DFT results

r2SCAN gives NiPt2P6 [Pbca] a density ρ of 7.79 g/cm^3, an energy relative to competing phases of 19 meV per atom and an E_coh per atom of 4.69 eV atom⁻¹.
PBEsol gives CsLuN6Sc2Zr2 [P-3m1] a density ρ of 6.84 g/cm^3 and an energy relative to competing phases of 54 meV per atom.
LDA predicts that As6O25Si5 [R-3] has a density ρ of 3.56 g/cm^3.
r2SCAN gives Mg16O15 [Pmmm] a density ρ of 3.07 g/cm^3, an energy relative to competing phases of 127 meV per atom, an E_coh per atom of 5.01 eV atom⁻¹ and a total density of states (TDOS) at EF of 0.06 per eV per atom.
r2SCAN+rVV10 gives Hg3S2Se4Zn3 [I-42d] a density ρ of 6.71 g/cm^3, an energy relative to competing phases of 50 meV per atom and an E_coh per atom of 2.56 eV atom⁻¹.
r2SCAN gives O5TaV [P4/n] a density ρ of 5.70 g/cm^3, an energy relative to competing phases of 26 meV per atom and an E_coh per atom of 6.64 eV atom⁻¹.
r2SCAN gives TaW8 [R-3] a density ρ of 18.94 g/cm^3, an energy relative to competing phases of 1 meV per atom, an E_coh per atom of 8.02 eV atom⁻¹ and a total density of states (TDOS) at EF of 0.34 per eV per atom.
r2SCAN+rVV10 predicts that Lu3Zr2Bi3 [P63/mcm] has a density ρ of 11.03 g/cm^3, an energy relative to competing phases of 42 meV per atom, an E_coh per atom of 4.83 eV atom⁻¹ and a total density of states (TDOS) at EF of 0.40 per eV per atom.
r2SCAN gives CoFeN [P4mm] a density ρ of 7.24 g/cm^3, an energy relative to competing phases of 200 meV per atom, an E_coh per atom of 4.68 eV atom⁻¹ and a total density of states (TDOS) at EF of 0.52 per eV per atom.
r2SCAN predicts that Ca2Cd2Nd [P4/mbm] has a density ρ of 4.79 g/cm^3, an energy relative to competing phases of 93 meV per atom and a total density of states (TDOS) at EF of 1.08 per eV per atom.
r2SCAN+rVV10 predicts that Bi2In7Se12 [R-3m] has a density ρ of 5.95 g/cm^3, an energy relative to competing phases of 64 meV per atom, an E_coh per atom of 3.22 eV atom⁻¹ and a total density of states (TDOS) at EF of 0.09 per eV per atom.
r2SCAN predicts that IrMgSi [Pnma] has a density ρ of 8.81 g/cm^3, an energy relative to competing phases of -72 meV per atom, an E_coh per atom of 5.26 eV atom⁻¹ and a total density of states (TDOS) at EF of 0.35 per eV per atom.
r2SCAN gives BiTe2 [P-3m1] a density ρ of 7.57 g/cm^3, an E_coh per atom of 2.36 eV atom⁻¹ and a total density of states (TDOS) at EF of 0.74 per eV per atom.
r2SCAN predicts that Ge4Ni3Zn2 [P-3m1] has a density ρ of 7.43 g/cm^3, an energy relative to competing phases of 62 meV per atom, an E_coh per atom of 3.74 eV atom⁻¹ and a total density of states (TDOS) at EF of 0.33 per eV per atom.
r2SCAN predicts that AlCa2CuO3S [P4/nmm] has a density ρ of 4.08 g/cm^3, an energy relative to competing phases of 8 meV per atom and an E_coh per atom of 5.50 eV atom⁻¹.
r2SCAN predicts that GeTeTh [I4/mmm] has a density ρ of 8.71 g/cm^3, an E_coh per atom of 5.16 eV atom⁻¹ and a total density of states (TDOS) at EF of 0.20 per eV per atom. As measured, GeTeTh (tetragonal) has a density of 8.97 g/cm³ (powder, X-ray density).